Simulation summary

| Compound | System | Theory | Remark | E_des(etch product) [eV] |
|---|---|---|---|---|
| sixfold-coordinated site on the α-AlF3 (01-12) surface | reaction Al(HCOO)2* + F* → Al vacancy + AlF(HCOO)2(g) at a top Al atom (originally bonded to 6 F), 1.92 nm^2 surface supercell | RPBE//r2SCAN+rVV10 | not checked against measurements; a state may be metastable | 3.47 |